First-principles data

PBEsol run on Si: the Si(001) surface with 2 Sn and 1 H added, structure 848a75 finished: energy change from the start = 0.12 eV